Relaxed structures from a DFT study of these cases:
- P on Si's site with added H near the interface of SiO2 on Si(001) (model 3)
- P on Si's site near the interface of SiO2 on Si(001) (model 3)

They can include metastable forms and reference structures, such as a clean host or a free molecule. Learned potentials proposed many of the starting structures, and made any amorphous part.

A periodic cell (H7O69PSi132, charge +1, net moment 1 μB), relaxed in r2SCAN:
209
Lattice="10.8886 0 0 0 10.8886 0 0.5359 0.1607 30.0152" pbc="T T T"
O 2.816 8.192 0.149
O 8.323 2.704 0.242
Si 4.403 4.108 0.624
Si 1.661 7.101 0.598
Si 3.936 9.315 0.619
Si 1.289 1.286 0.707
Si 9.143 9.098 0.739
Si 7.253 1.562 0.768
Si 9.436 3.776 0.825
Si 7.454 7.378 0.761
Si 2.824 5.411 1.842
Si 5.581 8.21 1.938
Si 2.834 0.037 1.962
Si 5.678 2.772 2.05
Si 8.325 5.52 1.962
Si 0.094 8.208 1.963
Si 8.305 10.844 2.093
Si 0.05 2.621 2.168
Si 4.231 1.386 3.321
Si 1.494 4.088 3.315
Si 4.225 6.764 3.256
Si 1.46 9.57 3.339
Si 6.986 4.166 3.393
Si 9.717 6.79 3.369
Si 6.846 9.565 3.405
Si 9.636 1.268 3.512
Si 2.856 8.156 4.629
Si 2.861 2.739 4.687
Si 0.166 5.434 4.728
Si 5.562 5.471 4.719
Si 8.285 8.166 4.687
Si 5.535 0.043 4.758
Si 8.296 2.74 4.753
Si 0.15 10.848 4.812
Si 1.509 1.377 6.088
Si 6.918 1.394 6.102
Si 4.213 4.096 6.071
Si 9.686 4.079 6.092
Si 1.522 6.817 6.056
Si 6.936 6.824 6.081
Si 4.178 9.52 6.056
Si 9.635 9.495 6.105
Si 8.304 5.441 7.428
Si 2.862 5.46 7.437
Si 0.138 8.145 7.433
Si 5.563 8.19 7.431
Si 2.845 10.887 7.439
Si 8.287 10.899 7.442
Si 0.143 2.72 7.459
Si 5.566 2.748 7.451
Si 4.203 1.377 8.786
Si 9.655 1.358 8.814
Si 1.51 4.085 8.802
Si 6.949 4.089 8.808
Si 4.22 6.82 8.808
Si 9.672 6.787 8.792
Si 1.48 9.524 8.798
Si 6.91 9.558 8.805
Si 8.287 8.16 10.11
Si 2.873 2.732 10.17
Si 8.291 2.715 10.186
Si 11.03 5.426 10.158
Si 5.589 5.453 10.156
Si 2.854 8.186 10.173
Si 5.548 10.938 10.166
Si 11.02 10.881 10.165
Si 1.514 1.356 11.51
Si 4.252 4.093 11.536
Si 9.681 4.07 11.529
Si 1.52 6.771 11.513
Si 6.946 6.82 11.504
Si 9.622 9.508 11.477
Si 4.194 9.594 11.534
Si 6.882 1.395 11.567
Si 10.965 8.107 12.799
Si 5.599 8.225 12.827
Si 8.225 10.832 12.834
Si 11.061 2.705 12.863
Si 2.92 5.448 12.9
Si 8.292 5.439 12.861
Si 5.563 2.786 13.002
Si 2.841 10.931 12.951
Si 9.592 1.33 14.085
Si 1.406 9.451 14.132
Si 1.577 4.044 14.224
Si 9.668 6.745 14.218
Si 4.272 6.924 14.217
Si 6.908 9.505 14.286
Si 4.205 1.408 14.383
Si 6.98 4.187 14.358
Si 10.865 10.768 15.404
Si 8.383 2.707 15.546
Si 11.09 5.388 15.543
Si 2.784 8.19 15.524
Si 5.73 5.771 15.689
Si 5.597 10.901 15.679
Si 3.055 2.978 15.767
Si 8.408 8.08 15.831
O 1.064 0.882 16.115
H 9.46 7.286 16.652
Si 10.123 3.668 16.795
Si 7.236 1.207 16.926
Si 4.159 4.665 16.917
Si 1.722 6.591 16.878
Si 4.01 9.626 16.875
Si 9.387 9.841 17.011
Si 0.828 2.012 17.257
O 2.347 2.608 17.258
P 6.853 7.14 17.302
O 2.942 5.642 17.439
O 8.323 0.105 17.483
H 3.152 10.535 17.686
O 6.671 2.057 18.199
O 4.929 4.072 18.218
H 9.724 4.088 18.154
O 0.976 7.254 18.166
Si 5.336 8.526 18.402
O 9.966 9.136 18.375
O 11.195 1.204 18.556
O 7.493 4.516 18.838
Si 6.25 3.45 18.895
O 9.455 6.54 18.961
Si 10.568 7.746 18.983
Si 7.928 6.044 19.16
O 6.007 9.78 19.222
O 4.796 7.473 19.533
Si 10.928 1.204 20.151
O 5.858 3.161 20.414
O 9.337 1.137 20.505
O 11.043 8.097 20.485
O 4.72 0.801 20.713
O 0.679 2.571 20.689
O 7.617 6.336 20.717
Si 5.667 10.387 20.709
O 0.72 10.743 20.75
O 3.268 2.934 21.024
Si 4.536 7.657 21.145
Si 4.738 2.337 21.244
O 1.588 4.933 21.405
Si 10.961 9.417 21.431
O 7.061 10.82 21.36
O 3.012 7.238 21.453
O 4.876 9.206 21.495
Si 8.61 0.224 21.646
Si 1.792 3.316 21.585
O 9.385 9.694 21.7
O 5.484 6.706 22.028
Si 6.971 6.115 22.209
Si 2.323 6.048 22.319
O 6.961 4.554 22.645
O 5.237 2.485 22.776
O 0.836 9.15 22.817
O 8.727 0.977 23.057
O 1.538 2.795 23.086
O 3.48 5.236 23.106
O 1.347 6.67 23.435
O 7.714 6.965 23.359
Si 6.203 3.485 23.621
H 1.968 3.218 23.837
Si 0.678 8.036 23.979
O 10.023 7.729 24.237
Si 8.092 1.204 24.519
O 7.219 2.569 24.473
O 5.323 4.341 24.67
Si 3.91 5.114 24.653
Si 8.589 7.21 24.706
O 7.184 10.797 24.92
O 2.729 4.208 25.305
O 4.044 6.57 25.324
O 1.351 8.562 25.328
O 9.328 1.416 25.535
O 8.721 5.803 25.51
O 7.967 8.362 25.666
O 5.446 8.816 25.716
H 2.816 10.568 25.83
Si 6.888 9.547 25.922
O 0.761 2.681 26.164
Si 4.55 7.652 26.424
Si 2.148 9.418 26.448
Si 2.038 3.558 26.616
Si 10.161 2.225 26.653
O 9.357 3.6 26.985
Si 8.976 5.18 26.988
O 3.263 8.395 27.071
O 3.134 2.607 27.32
O 5.307 4.141 27.417
O 6.937 10.168 27.424
O 5.41 6.822 27.527
O 1.647 4.771 27.6
O 1.11 9.96 27.568
O 5.387 1.435 27.733
O 10.198 6.022 27.674
O 7.616 5.36 27.834
O 10.359 1.187 27.889
Si 4.581 2.808 28.007
Si 6.032 5.436 28.098
Si 6.159 0.219 28.489
Si 0.584 5.525 28.551
Si 11.027 10.762 28.581
O 9.916 9.734 29.178
O 1.376 6.728 29.286
H 7.701 7.303 29.343
O 5.1 10.182 29.295
O 7.218 0.913 29.486
O 4.419 3.102 29.595
O 10.906 4.45 29.609
H 2.342 2.379 29.717
O 5.769 5.351 29.704
O 0.949 0.328 29.902

A periodic cell (H7O69PSi132, charge +1, net moment 1 μB), relaxed in r2SCAN:
209
Lattice="10.8886 0 0 0 10.8886 0 0.5359 0.1607 30.0152" pbc="T T T"
O 2.808 8.196 0.147
O 8.318 2.705 0.241
Si 4.401 4.109 0.62
Si 1.653 7.103 0.593
Si 3.932 9.317 0.613
Si 1.288 1.291 0.704
Si 9.138 9.104 0.734
Si 7.248 1.563 0.764
Si 9.432 3.78 0.817
Si 7.45 7.382 0.757
Si 2.817 5.413 1.842
Si 5.575 8.211 1.938
Si 2.831 0.039 1.962
Si 8.319 5.523 1.961
Si 0.086 8.21 1.964
Si 5.672 2.773 2.052
Si 8.298 10.846 2.095
Si 0.045 2.624 2.166
Si 4.224 1.389 3.324
Si 1.486 4.091 3.316
Si 4.216 6.767 3.256
Si 1.453 9.573 3.336
Si 6.978 4.17 3.392
Si 9.709 6.793 3.373
Si 6.836 9.568 3.405
Si 9.628 1.275 3.51
Si 2.846 8.158 4.633
Si 2.851 2.74 4.693
Si 0.157 5.434 4.736
Si 5.552 5.474 4.722
Si 8.273 8.169 4.692
Si 5.527 0.044 4.765
Si 8.287 2.744 4.756
Si 0.14 10.851 4.814
Si 1.496 1.377 6.093
Si 6.909 1.399 6.106
Si 4.203 4.099 6.075
Si 9.675 4.077 6.101
Si 1.512 6.82 6.062
Si 6.922 6.827 6.086
Si 4.166 9.521 6.063
Si 9.623 9.5 6.107
Si 8.293 5.445 7.433
Si 2.851 5.46 7.445
Si 11.011 8.149 7.438
Si 5.546 8.19 7.442
Si 2.83 10.886 7.45
Si 11.018 2.712 7.474
Si 5.555 2.752 7.458
Si 8.276 10.905 7.451
Si 4.191 1.379 8.79
Si 9.638 1.355 8.839
Si 1.497 4.084 8.806
Si 6.937 4.097 8.814
Si 4.198 6.825 8.826
Si 9.659 6.791 8.798
Si 1.456 9.526 8.809
Si 6.896 9.562 8.806
Si 8.272 8.167 10.113
Si 2.858 2.731 10.174
Si 8.278 2.733 10.2
Si 11.022 5.43 10.16
Si 5.577 5.457 10.169
Si 2.819 8.188 10.188
Si 5.534 10.938 10.168
Si 10.997 10.863 10.2
Si 1.5 1.354 11.521
Si 4.238 4.09 11.54
Si 9.673 4.093 11.54
Si 1.47 6.781 11.548
Si 6.941 6.829 11.513
Si 9.6 9.473 11.522
Si 4.168 9.596 11.531
Si 6.868 1.401 11.563
Si 5.568 8.235 12.818
Si 8.215 10.852 12.83
Si 11.051 2.717 12.864
Si 2.909 5.456 12.898
Si 8.286 5.455 12.875
Si 10.882 8.028 12.884
Si 5.546 2.779 13.002
Si 2.816 10.919 12.96
Si 9.595 1.333 14.087
Si 1.374 9.415 14.121
Si 1.568 4.059 14.222
Si 4.262 6.925 14.219
Si 6.974 4.175 14.343
Si 6.84 9.566 14.267
Si 4.173 1.423 14.382
Si 9.459 6.62 14.573
Si 10.868 10.755 15.392
Si 8.395 2.713 15.548
Si 2.777 8.195 15.526
Si 11.148 5.347 15.644
H 8.612 5.717 15.588
Si 5.747 5.769 15.667
Si 8.195 8.278 15.705
Si 5.563 10.95 15.691
Si 3.046 2.998 15.755
O 1.091 0.838 16.114
Si 10.147 3.611 16.833
Si 7.257 1.204 16.93
Si 4.186 4.664 16.906
Si 1.781 6.587 16.914
Si 3.998 9.637 16.876
Si 9.378 9.823 16.958
O 2.361 2.593 17.246
Si 0.855 1.964 17.259
P 6.859 7.171 17.262
O 8.342 0.097 17.485
O 3.014 5.663 17.482
H 3.135 10.514 17.716
O 6.719 2.042 18.223
O 4.946 4.021 18.187
H 9.739 3.984 18.205
O 1.036 7.249 18.202
O 9.975 9.07 18.286
Si 5.34 8.53 18.384
O 0.369 1.151 18.569
O 7.491 4.535 18.795
Si 6.273 3.442 18.881
O 9.482 6.514 18.851
Si 10.587 7.723 18.956
Si 7.952 6.053 19.108
O 6.013 9.782 19.209
O 4.801 7.475 19.514
Si 10.958 1.176 20.154
O 5.881 3.178 20.406
O 9.364 1.117 20.496
O 10.995 8.079 20.474
O 4.742 0.81 20.708
O 0.704 2.545 20.697
O 7.672 6.344 20.677
Si 5.679 10.388 20.695
O 0.732 10.71 20.764
O 3.293 2.938 21.019
Si 4.552 7.656 21.125
Si 4.765 2.346 21.235
O 7.075 10.816 21.347
O 1.604 4.92 21.409
Si 10.954 9.391 21.434
O 3.033 7.227 21.451
O 4.885 9.206 21.482
Si 8.621 0.221 21.639
Si 1.815 3.303 21.584
O 9.386 9.687 21.721
O 5.521 6.705 21.986
Si 7.011 6.122 22.168
Si 2.348 6.035 22.316
O 6.996 4.565 22.623
O 5.267 2.499 22.767
O 0.841 9.109 22.808
O 8.733 0.988 23.043
O 1.572 2.782 23.088
O 3.513 5.229 23.098
O 7.749 6.973 23.325
O 1.378 6.647 23.444
Si 6.235 3.502 23.605
H 2.007 3.209 23.834
Si 0.699 8.01 23.983
O 10.05 7.694 24.26
Si 8.105 1.214 24.508
O 7.246 2.587 24.465
Si 3.938 5.116 24.646
O 5.359 4.359 24.661
Si 8.595 7.207 24.692
O 7.189 10.812 24.914
O 2.76 4.21 25.305
O 4.06 6.575 25.316
O 1.375 8.557 25.322
O 9.345 1.414 25.522
O 8.691 5.8 25.505
O 7.973 8.372 25.637
O 5.454 8.822 25.708
H 2.824 10.571 25.839
Si 6.896 9.555 25.908
O 0.771 2.692 26.15
Si 4.563 7.655 26.418
Si 2.159 9.415 26.448
Si 10.174 2.228 26.639
Si 2.05 3.565 26.608
O 9.362 3.598 26.971
Si 8.973 5.177 26.977
O 3.278 8.395 27.072
O 3.135 2.608 27.322
O 5.308 4.142 27.413
O 6.943 10.17 27.415
O 5.426 6.823 27.518
O 1.651 4.775 27.593
O 1.113 9.948 27.566
O 5.389 1.435 27.729
O 10.199 6.022 27.653
O 7.622 5.348 27.843
O 10.375 1.191 27.876
Si 4.583 2.808 28.003
Si 6.036 5.435 28.095
Si 6.161 0.217 28.481
Si 0.581 5.527 28.538
Si 11.034 10.763 28.573
O 9.916 9.744 29.175
O 1.369 6.73 29.28
H 7.697 7.305 29.34
O 5.101 10.179 29.288
O 7.217 0.911 29.483
O 4.423 3.101 29.593
O 10.896 4.456 29.597
H 2.341 2.391 29.721
O 5.763 5.354 29.701
O 0.957 0.33 29.893

A periodic cell (H7O69PSi132, charge +1, net moment 1 μB), relaxed in r2SCAN:
209
Lattice="10.8886 0 0 0 10.8886 0 0.5359 0.1607 30.0152" pbc="T T T"
O 8.318 2.722 0.244
O 2.819 8.206 0.152
Si 4.383 4.089 0.626
Si 1.67 7.113 0.607
Si 3.941 9.326 0.62
Si 1.286 1.272 0.689
Si 9.143 9.087 0.735
Si 7.255 1.572 0.767
Si 9.433 3.781 0.845
Si 7.445 7.383 0.758
Si 2.816 5.413 1.838
Si 5.576 8.218 1.934
Si 2.837 0.048 1.956
Si 5.665 2.765 2.046
Si 8.312 5.528 1.959
Si 0.09 8.21 1.964
Si 8.305 10.847 2.076
Si 0.049 2.611 2.16
Si 4.213 6.773 3.244
Si 4.22 1.395 3.323
Si 1.478 4.096 3.303
Si 1.449 9.586 3.327
Si 6.965 4.176 3.377
Si 9.703 6.801 3.365
Si 6.836 9.582 3.39
Si 9.625 1.272 3.501
Si 2.842 8.168 4.609
Si 5.525 0.053 4.748
Si 2.845 2.755 4.674
Si 8.28 2.752 4.728
Si 0.151 5.443 4.717
Si 5.545 5.484 4.701
Si 8.269 8.185 4.67
Si 0.136 10.86 4.799
Si 1.504 6.836 6.038
Si 4.158 9.534 6.036
Si 1.486 1.398 6.067
Si 6.903 1.415 6.084
Si 4.193 4.118 6.052
Si 9.661 4.092 6.071
Si 6.91 6.845 6.053
Si 9.614 9.515 6.088
Si 11.006 2.738 7.437
Si 5.546 2.773 7.423
Si 2.844 5.482 7.417
Si 8.276 5.465 7.39
Si 5.538 8.205 7.407
Si 11.002 8.167 7.406
Si 2.819 10.904 7.406
Si 8.271 10.924 7.423
Si 4.174 1.4 8.74
Si 9.629 1.388 8.803
Si 1.481 4.111 8.768
Si 6.92 4.127 8.775
Si 9.639 6.81 8.751
Si 4.19 6.851 8.793
Si 1.445 9.556 8.766
Si 6.888 9.575 8.768
Si 5.514 0.067 10.102
Si 2.838 2.747 10.121
Si 5.568 5.487 10.135
Si 10.991 5.451 10.108
Si 2.803 8.218 10.139
Si 8.27 8.186 10.075
Si 8.263 2.77 10.152
Si 10.995 10.91 10.15
Si 1.489 1.393 11.493
Si 6.845 1.424 11.48
Si 4.202 4.117 11.478
Si 9.661 4.116 11.507
Si 1.432 6.82 11.469
Si 6.937 6.854 11.479
Si 9.597 9.53 11.456
Si 4.146 9.637 11.473
Si 5.556 8.282 12.737
Si 8.187 10.892 12.748
Si 11.03 2.742 12.846
Si 2.817 5.457 12.804
Si 10.922 8.14 12.82
Si 2.819 0.077 12.925
Si 5.496 2.775 12.91
Si 8.317 5.507 12.855
Si 9.573 1.332 14.04
Si 4.16 6.968 14.044
Si 1.404 9.487 14.125
Si 1.508 4.105 14.23
Si 6.99 4.121 14.199
Si 6.825 9.617 14.177
Si 9.616 6.837 14.315
Si 4.159 1.456 14.372
Si 5.524 5.584 15.281
Si 10.846 10.786 15.39
Si 8.358 2.707 15.502
Si 2.795 8.207 15.496
Si 8.164 8.277 15.545
Si 11.058 5.458 15.604
Si 5.568 0.087 15.655
Si 2.985 3.011 15.762
O 0.98 0.965 16.106
Si 10.036 3.723 16.756
H 6.258 6.256 16.83
Si 4.061 9.617 16.844
Si 7.253 1.214 16.928
Si 4.198 4.662 16.9
Si 1.776 6.617 16.892
Si 9.352 9.775 16.907
Si 0.742 2.073 17.272
O 2.259 2.687 17.252
P 7.173 7.306 17.325
O 3.018 5.669 17.424
O 8.331 10.961 17.431
H 3.156 10.48 17.659
O 5.132 4.176 18.126
O 6.773 2.105 18.208
O 1.073 7.288 18.191
O 9.904 8.954 18.215
Si 5.504 8.564 18.305
O 11.168 1.223 18.562
Si 6.373 3.504 18.932
O 7.607 4.557 19.03
Si 10.612 7.699 18.984
O 9.616 6.424 19.055
O 6.091 9.843 19.153
O 4.923 7.491 19.394
Si 8.831 5.254 19.888
Si 10.96 1.256 20.166
H 9.784 4.207 20.236
O 5.856 3.144 20.402
O 11.076 8.185 20.451
O 9.379 1.23 20.551
O 0.759 2.615 20.649
O 4.727 0.745 20.687
Si 5.745 10.381 20.661
O 0.744 10.799 20.78
Si 4.758 7.583 21.02
O 3.318 2.898 21.063
Si 4.78 2.274 21.241
O 8.25 5.974 21.214
O 7.099 10.918 21.318
O 1.714 4.961 21.375
O 3.234 7.195 21.393
O 5.091 9.118 21.445
Si 10.969 9.467 21.434
Si 1.852 3.342 21.582
Si 8.635 0.292 21.658
O 5.766 6.564 21.743
O 9.392 9.752 21.683
Si 2.474 6.072 22.276
Si 7.128 5.971 22.374
O 5.29 2.348 22.774
O 0.798 9.17 22.838
O 6.938 4.448 22.879
O 8.735 1.014 23.087
O 1.523 2.851 23.078
O 3.6 5.255 23.107
O 1.474 6.724 23.354
O 7.571 6.927 23.599
Si 6.149 3.329 23.741
H 1.868 3.316 23.849
Si 0.685 8 23.951
O 10.04 7.585 24.176
Si 8.122 1.137 24.572
O 7.15 2.427 24.622
Si 3.901 5.064 24.676
O 5.178 4.096 24.774
Si 8.63 7.149 24.804
O 7.3 10.668 24.927
O 2.601 4.299 25.281
O 1.31 8.5 25.339
O 4.153 6.5 25.352
O 9.363 1.384 25.572
O 8.782 5.725 25.572
O 5.553 8.74 25.742
O 8.11 8.31 25.817
H 2.795 10.51 25.768
Si 6.985 9.474 25.981
O 0.766 2.673 26.195
Si 4.613 7.61 26.44
Si 2.154 9.364 26.421
Si 2.037 3.572 26.615
Si 10.182 2.192 26.699
O 3.3 8.362 27.022
O 9.369 3.549 27.075
Si 9.013 5.134 27.058
O 3.196 2.637 27.23
O 5.382 4.138 27.448
O 6.972 10.162 27.453
O 5.442 6.813 27.59
O 1.153 9.916 27.573
O 5.398 1.429 27.732
O 1.686 4.738 27.665
O 10.236 5.994 27.709
O 10.403 1.146 27.919
O 7.663 5.359 27.908
Si 4.609 2.815 27.988
Si 6.076 5.43 28.152
Si 6.171 0.22 28.492
Si 0.62 5.515 28.59
Si 11.064 10.707 28.589
O 9.938 9.688 29.169
O 1.401 6.742 29.29
H 7.688 7.326 29.34
O 5.106 10.187 29.294
O 7.223 0.925 29.486
O 4.386 3.11 29.572
H 2.305 2.344 29.661
O 10.938 4.461 29.661
O 5.788 5.335 29.75
O 0.973 0.263 29.923

A periodic cell (H7O69PSi132, charge +2), relaxed in r2SCAN:
209
Lattice="10.8886 0 0 0 10.8886 0 0.5359 0.1607 30.0152" pbc="T T T"
O 2.835 8.202 0.145
O 8.338 2.718 0.229
Si 4.425 4.11 0.611
Si 1.678 7.112 0.589
Si 3.954 9.322 0.616
Si 1.321 1.292 0.689
Si 9.17 9.111 0.742
Si 7.276 1.569 0.756
Si 9.453 3.79 0.807
Si 7.478 7.394 0.758
Si 2.845 5.421 1.829
Si 5.603 8.224 1.933
Si 2.863 0.052 1.957
Si 5.705 2.785 2.042
Si 8.35 5.535 1.953
Si 0.121 8.224 1.964
Si 0.07 2.63 2.145
Si 8.332 10.862 2.089
Si 4.245 6.779 3.248
Si 4.255 1.406 3.315
Si 1.509 4.102 3.298
Si 1.486 9.594 3.337
Si 7.009 4.186 3.385
Si 9.738 6.809 3.365
Si 6.866 9.586 3.396
Si 9.661 1.294 3.507
Si 2.883 8.179 4.623
Si 2.88 2.761 4.672
Si 8.323 2.768 4.746
Si 0.19 5.454 4.719
Si 5.588 5.495 4.712
Si 8.307 8.192 4.677
Si 5.561 0.066 4.751
Si 0.181 10.881 4.809
Si 1.544 6.841 6.045
Si 1.538 1.413 6.094
Si 6.943 1.423 6.092
Si 4.231 4.118 6.053
Si 9.708 4.11 6.091
Si 6.957 6.856 6.077
Si 4.205 9.547 6.053
Si 9.659 9.527 6.09
Si 8.318 0.045 7.429
Si 5.584 2.777 7.431
Si 2.89 5.486 7.421
Si 8.33 5.481 7.425
Si 0.159 8.179 7.414
Si 5.592 8.225 7.435
Si 2.879 10.917 7.439
Si 0.171 2.764 7.465
Si 4.248 1.404 8.788
Si 9.677 1.399 8.808
Si 1.538 4.139 8.809
Si 6.953 4.131 8.783
Si 4.238 6.848 8.796
Si 9.699 6.838 8.79
Si 1.499 9.553 8.782
Si 6.955 9.595 8.803
Si 8.325 8.206 10.127
Si 5.61 0.086 10.172
Si 2.903 2.763 10.152
Si 8.299 2.773 10.153
Si 0.182 5.508 10.165
Si 5.614 5.497 10.151
Si 2.865 8.209 10.153
Si 11.039 10.909 10.15
Si 1.541 1.378 11.481
Si 4.264 4.135 11.519
Si 9.673 4.154 11.471
Si 6.973 6.861 11.508
Si 4.242 9.585 11.48
Si 9.663 9.556 11.509
Si 6.947 1.45 11.58
Si 1.525 6.867 11.573
Si 11.036 2.757 12.75
Si 5.608 8.246 12.83
Si 2.94 5.492 12.896
Si 8.352 5.521 12.867
Si 11.003 8.23 12.92
Si 2.901 10.917 12.87
Si 8.307 10.906 12.873
Si 5.603 2.857 12.974
Si 9.709 1.412 14.129
Si 1.475 4.102 14.115
Si 4.296 6.925 14.238
Si 4.261 1.377 14.263
Si 7.049 4.229 14.32
Si 9.655 6.858 14.313
Si 1.533 9.562 14.252
Si 6.911 9.584 14.258
Si 11.14 0.173 15.527
Si 2.681 2.612 15.461
Si 8.39 2.728 15.544
Si 11.042 5.413 15.545
Si 5.83 5.802 15.637
Si 2.836 8.15 15.607
Si 8.352 8.338 15.656
Si 5.598 10.943 15.685
O 1.365 1.468 16.247
H 5.044 4.993 16.561
Si 7.265 1.216 16.933
Si 9.995 3.789 16.859
Si 1.704 6.504 16.892
Si 4.051 9.639 16.907
Si 9.534 9.937 16.976
P 6.927 7.24 17.195
O 8.379 0.113 17.444
O 2.788 5.377 17.409
Si 3.168 3.794 17.461
Si 0.713 2.305 17.626
H 3.154 10.543 17.688
O 4.629 3.629 18.117
O 6.721 2.046 18.229
H 9.485 4.244 18.164
O 0.963 7.15 18.188
O 2.01 3.003 18.317
O 10.023 9.073 18.273
Si 5.398 8.542 18.405
O 10.988 1.156 18.569
O 7.134 4.623 18.679
Si 6.063 3.386 18.844
O 9.371 6.517 18.818
Si 10.531 7.673 18.947
Si 7.828 6.051 19.072
O 6.087 9.744 19.276
O 4.843 7.425 19.464
Si 10.797 1.096 20.201
O 5.718 3.192 20.385
O 9.214 1.01 20.547
O 10.932 7.993 20.468
O 4.743 0.766 20.69
O 7.631 6.273 20.656
O 0.622 10.621 20.698
O 0.573 2.441 20.759
Si 5.643 10.323 20.754
O 3.181 2.783 21.102
Si 4.513 7.579 21.08
Si 4.694 2.286 21.267
O 3.001 7.089 21.338
O 1.548 4.817 21.413
O 4.759 9.144 21.434
Si 10.892 9.305 21.431
O 6.988 10.693 21.533
Si 1.706 3.201 21.638
O 9.328 9.58 21.749
Si 8.547 10.996 21.738
O 5.497 6.673 21.964
Si 6.98 6.071 22.164
Si 2.32 5.948 22.284
O 6.961 4.511 22.594
O 5.259 2.436 22.768
O 0.836 9.061 22.773
O 8.762 0.895 23.109
O 1.435 2.73 23.149
O 3.498 5.169 23.07
O 7.723 6.919 23.313
O 1.379 6.61 23.405
Si 6.223 3.454 23.603
H 1.882 3.158 23.889
Si 0.689 7.963 23.959
O 10.034 7.648 24.199
O 7.255 2.556 24.448
Si 8.109 1.184 24.557
O 5.341 4.314 24.644
Si 3.925 5.083 24.627
Si 8.587 7.171 24.674
O 7.176 10.798 24.951
O 2.744 4.192 25.294
O 4.068 6.549 25.274
O 1.349 8.515 25.301
O 8.703 5.775 25.497
O 9.341 1.408 25.568
O 7.975 8.347 25.611
O 5.454 8.798 25.706
H 2.815 10.522 25.782
Si 6.896 9.522 25.925
O 0.781 2.687 26.177
Si 4.556 7.624 26.395
Si 2.148 9.381 26.418
Si 2.067 3.557 26.623
Si 10.185 2.227 26.673
O 9.371 3.597 26.994
Si 8.993 5.177 26.981
O 3.261 8.355 27.038
O 3.168 2.605 27.316
O 5.355 4.121 27.405
O 6.958 10.126 27.434
O 5.418 6.797 27.497
O 1.115 9.94 27.534
O 1.688 4.778 27.601
O 10.231 6.024 27.632
O 5.423 1.42 27.719
O 7.646 5.374 27.844
O 10.396 1.191 27.907
Si 4.62 2.794 27.998
Si 6.057 5.427 28.087
Si 6.188 0.204 28.484
Si 0.608 5.537 28.533
Si 11.066 10.753 28.573
O 9.951 9.738 29.182
O 1.387 6.742 29.279
H 7.724 7.32 29.34
O 5.117 10.185 29.293
O 7.245 0.904 29.482
O 4.459 3.091 29.587
O 10.915 4.467 29.587
H 2.365 2.399 29.707
O 5.782 5.356 29.691
O 1.02 0.309 29.878
